CoGe$_{2}$ (C2/m)
functional: PET-OMat-S (machine-learned potential)
enthalpy of formation: -0.1 eV/atom

Al$_{2}$AgSe$_{4}$ (P-42m)
functional: HSE06
enthalpy of formation: -0.7 eV/atom

ordered In$_{0.875}$Al$_{0.125}$N (Amm2)
functional: PET-MAD-S 1.6 (machine-learned potential)
enthalpy of formation: -0.3 eV/atom

cubic antiperovskite Ca$_{3}$GeO
functional: RPA@r²SCAN
enthalpy of formation: -1.7 eV/atom

In$_{2}$Au$_{3}$Pd$_{2}$ (C2/m)
functional: LDA
remark: doubtful: it includes the strain energy of another functional's geometry
enthalpy of formation: -0.3 eV/atom

SiSb4Se7 (P-3m1)
functional: BEEF-vdW
enthalpy of formation: -0.2 eV/atom

TiCa$_{2}$S$_{2}$Se$_{2}$ (I4/mmm)
functional: PBEsol
enthalpy of formation: -1.6 eV/atom

NiPtCo$_{2}$Si$_{4}$ (Amm2)
functional: r2SCAN
enthalpy of formation: -0.4 eV/atom

BaSbS$_{2}$F (P2$_{1}$/c)
functional: r²SCAN+D3(BJ)
enthalpy of formation: -2.0 eV/atom

WCs$_{2}$F$_{5}$ (P4/mmm)
functional: HSE06
remark: doubtful: it includes the strain energy of another functional's geometry
enthalpy of formation: -2.3 eV/atom

PbBa$_{2}$Se$_{4}$ (I4/mmm)
functional: r2SCAN
enthalpy of formation: -1.3 eV/atom

HfCdF$_{6}$ (R-3)
functional: LDA
remark: doubtful: it includes the strain energy of another functional's geometry
enthalpy of formation: -3.4 eV/atom